## restructured bare (001) surface of monoclinic HfO2 following uptake of 2.8 HF per nm², removal of one surface atom as H2O(g), simulation cell with a 1.05 nm² cross-section parallel to the surface
HSE06//r2SCAN+rVV10 results
remark: not checked against measurements; a rebuilt layer, which a real surface needn't reach; an upper bound
removal energy of the most easily removed site found, with surface species providing any ligands: 1.93 eV

## Si(100)-(2×1), with one H on each dimer atom, after replacing 6.8 H per nm² by F, removal of one surface atom as SiF4(g), 1.18 nm² cell
RPBE//r2SCAN+rVV10 results
remark: not checked against measurements; an upper bound
removal energy of the most easily removed site found, with surface species providing any ligands: 3.32 eV